crystal	system	functional	remark	effective U for charge state +1 [eV]
an O vacancy near the interface of amorphous SiO2 on β-Ga2O3(010)	0.9 Å into the β-Ga2O3 from interface 1, at a site bonded to 3 Ga	r²SCAN	one site in one model; the same calculation in HSE06 missed its lab check	-0.32